LAK on r2SCAN geometries predicts that an H that isn't a hydroxyl's at an O vacancy holding two H (charge +1; with a neutral H atom or a hole on O) in a-GaZnO (Ga:Zn = 5:1) (remark: not checked against measurements; a learned potential made the glass; such forms are almost never the stable ones; some sites aren't minima in HSE06) has a mean ¹H A_iso over 6 sites of 576 MHz, a lowest of 6 site values of the isotropic ¹H hyperfine parameter of 4.0 MHz, a highest ¹H isotropic hyperfine coupling A_iso among 6 sites of 1280 MHz and a ¹H isotropic HFCC std. dev. (1σ, 6 sites) of 515 MHz.

HSE06 on r2SCAN geometries predicts that an H that isn't a hydroxyl's at an O vacancy holding one H (charge 0; with one electron trapped on metals) in amorphous InGaZnO4 of low density (5.24 g/cm³) (remark: not checked against measurements; a learned potential made the glass; such forms are almost never the stable ones; some sites may ionize in a larger cell; some sites aren't minima in HSE06; some sites have a separate and much higher structure than the next lower charge's) has an isotropic ¹H hyperfine coupling, mean over the 6 sites where it's bonded to 1 Ga and 1 Zn of 16 MHz, an isotropic ¹H hyperfine coupling, mean over the 9 sites where it's bonded to 1 In and 1 Zn of 85 MHz and an a_iso(¹H), mean of 5 sites with 2 Zn bonded of 67 MHz.

LAK on r2SCAN geometries predicts that an H atom (neighbours Zn at 1.57 Å (which has 3 O), Zn at 1.74 Å (3 O); nearest O at 2.41 and 2.48 Å) at an O vacancy with one H 2.0 Å away (charge 0; as H on metal; the missing O was bonded to 4 Zn; the metals nearest to the vacant site are Zn at 1.9 Å, Zn at 1.9 Å, Zn at 2.3 Å, Zn at 2.4 Å and Zn at 3.4 Å) in a-InZnO (In:Zn = 1:5) (remark: not checked against measurements; a learned potential made the glass; it may ionize in a larger cell; this form is never the stable one in HSE06) has a ¹H isotropic hyperfine coupling constant of 48.8 MHz, a smallest-magnitude principal value of the ¹H hyperfine tensor of 46.6 MHz, an intermediate-magnitude principal value of the ¹H hyperfine tensor of 47.2 MHz and a principal value of A(¹H) with the largest magnitude of 52.5 MHz.

HSE06 on r2SCAN geometries gives an H atom (neighbours Ga at 1.65 Å (which has 3 O), Zn at 1.76 Å (3 O); nearest O at 2.59 and 2.68 Å) at an O vacancy holding one H (charge 0; as H on metal; the missing O was bonded to 2 Ga and 1 Zn; nearest metals Zn at 1.7 Å, Ga at 1.9 Å, Ga at 1.9 Å, Ga at 3.1 Å and Zn at 3.3 Å) in amorphous multicomponent oxide with In, Ga and Zn cations in a mole ratio of 1:2:1 (remark: not checked against measurements; a learned potential made the glass; it may ionize in a larger cell; this form is never the stable one in HSE06) a ¹H isotropic hyperfine coupling constant of 127 MHz, a smallest-magnitude principal value of the ¹H hyperfine tensor of 117 MHz, an intermediate-magnitude principal value of the ¹H hyperfine tensor of 120 MHz and a principal value of A(¹H) with the largest magnitude of 144 MHz.

LAK on r2SCAN geometries gives an H atom (neighbours Ga at 1.56 Å (which has 3 O); nearest O at 2.79 and 2.85 Å) at an O vacancy holding one H (charge 0; as H on metal; the missing O was bonded to 3 Ga; nearest metals Ga at 1.9 Å, Ga at 2.1 Å, Ga at 2.3 Å, Ga at 3.1 Å and Ga at 3.1 Å) in amorphous Ga2O3 (remark: not checked against measurements; a learned potential made the glass; this form is never the stable one in HSE06) a ¹H isotropic hyperfine coupling constant of 8.9 MHz, a smallest-magnitude principal value of the ¹H hyperfine tensor of 1.0 MHz, an intermediate-magnitude principal value of the ¹H hyperfine tensor of 2.3 MHz and a principal value of A(¹H) with the largest magnitude of 23.3 MHz.

HSE06 on r2SCAN geometries predicts that an H atom (neighbours Zn at 1.66 Å (which has 3 O), Ga at 1.83 Å (4 O); nearest O at 2.40 and 2.54 Å) at an O vacancy holding one H (charge 0; as H on metal; the missing O was bonded to 2 Ga and 2 Zn; nearest metals Zn at 1.9 Å, Ga at 2.0 Å, Zn at 2.4 Å, Ga at 2.4 Å and Zn at 3.4 Å) in a-GaZnO (Ga:Zn = 2:1) (remark: not checked against measurements; a learned potential made the glass; it may ionize in a larger cell; this form is never the stable one in HSE06) has a ¹H isotropic hyperfine coupling constant of 55.3 MHz, a smallest-magnitude principal value of the ¹H hyperfine tensor of 52.1 MHz, an intermediate-magnitude principal value of the ¹H hyperfine tensor of 53.4 MHz and a principal value of A(¹H) with the largest magnitude of 60.3 MHz.

LAK on r2SCAN geometries predicts that an H atom (neighbours Ga at 1.67 Å (which has 4 O), Zn at 1.75 Å (3 O); nearest O at 2.75 and 2.92 Å) at an O vacancy holding one H (charge 0; as H on metal; the missing O was bonded to 2 Ga and 1 Zn; nearest metals Zn at 1.7 Å, Ga at 2.1 Å, Ga at 2.1 Å, Ga at 3.4 Å and Zn at 3.4 Å) in a-GaZnO (Ga:Zn = 1:2) (remark: not checked against measurements; a learned potential made the glass; it may ionize in a larger cell; this form is never the stable one in HSE06) has a ¹H isotropic hyperfine coupling constant of 48.6 MHz, a smallest-magnitude principal value of the ¹H hyperfine tensor of 39.8 MHz, an intermediate-magnitude principal value of the ¹H hyperfine tensor of 41.2 MHz and a principal value of A(¹H) with the largest magnitude of 64.8 MHz.

r2SCAN predicts that an H atom (neighbours Zn at 1.65 Å (which has 3 O), In at 1.88 Å (5 O); nearest O at 2.44 and 2.66 Å) at an O vacancy with one H 2.7 Å away (charge 0; as H on metal; the missing O was bonded to 1 In and 3 Zn; the metals nearest to the vacant site are Zn at 1.9 Å, Zn at 2.0 Å, In at 2.2 Å, Zn at 2.2 Å and Zn at 3.1 Å) in amorphous In-Ga-Zn oxide (In:Ga:Zn = 5:1:6) (remark: not checked against measurements; a learned potential made the glass; it may ionize in a larger cell; this form is never the stable one in HSE06) has a ¹H isotropic hyperfine coupling constant of 29.3 MHz, a smallest-magnitude principal value of the ¹H hyperfine tensor of 27.5 MHz, an intermediate-magnitude principal value of the ¹H hyperfine tensor of 28.0 MHz and a principal value of A(¹H) with the largest magnitude of 32.2 MHz.

HSE06 on r2SCAN geometries gives an H atom (neighbours Ga at 1.63 Å (which has 4 O), In at 2.03 Å (4 O); nearest O at 2.55 and 2.55 Å) at an O vacancy holding one H (charge 0; as H on metal; the missing O was bonded to 1 In and 2 Ga; nearest metals Ga at 1.8 Å, In at 2.2 Å, Ga at 2.3 Å, Ga at 3.3 Å and Ga at 3.7 Å) in a-InGaO (In:Ga = 1:2) (remark: not checked against measurements; a learned potential made the glass; this form is never the stable one in HSE06) a ¹H isotropic hyperfine coupling constant of 16.8 MHz, a smallest-magnitude principal value of the ¹H hyperfine tensor of 14.1 MHz, an intermediate-magnitude principal value of the ¹H hyperfine tensor of 15.2 MHz and a principal value of A(¹H) with the largest magnitude of 21.1 MHz.

HSE06 on r2SCAN geometries gives an H atom (neighbours Ga at 1.56 Å (which has 3 O); nearest O at 2.81 and 2.85 Å) at an O vacancy holding one H (charge 0; as H on metal; the missing O was bonded to 2 In and 1 Ga; nearest metals In at 2.1 Å, Ga at 2.2 Å, In at 2.4 Å, Zn at 3.8 Å and In at 3.9 Å) in amorphous In-Ga-Zn oxide (In:Ga:Zn = 10:1:1) (remark: not checked against measurements; a learned potential made the glass; it may ionize in a larger cell; this form is never the stable one in HSE06) a ¹H isotropic hyperfine coupling constant of 48.1 MHz, a smallest-magnitude principal value of the ¹H hyperfine tensor of 44.3 MHz, an intermediate-magnitude principal value of the ¹H hyperfine tensor of 45.6 MHz and a principal value of A(¹H) with the largest magnitude of 54.3 MHz.